[r²SCAN] vacant O site near the interface of SiO2 on 4H-SiC (0001) and (000-1), 5.2 Å into the amorphous SiO2 from interface 1, the Si face, (0001), of 4H-SiC against SiO2, total charge 0, reaction: Si-Si + a free H atom → Si• + H-Si, or a bridge of H (remark: one path at one site in one model; the start is hardly a minimum; not checked against measurements): ΔE_rxn = -1.94 eV